Simulation summary

We ran PBEsol on HSE06 geometries on Sr on Hf's site next to Ta on Hf's site in monoclinic HfO2 (P21/c) (charge 0, spin 1/2, about C1 symmetry, nucleus: Hf with 7 O at 1.97 to 2.41 Å, 2.09 Å from the atom with the most spin) (remark: the isotropic part lacks core polarization) and found that its ¹⁷⁷Hf Fermi contact hyperfine interaction is -16.1 MHz and its ¹⁷⁷Hf anisotropic hyperfine parameter b (A∥ = a + 2b) is -0.95 MHz.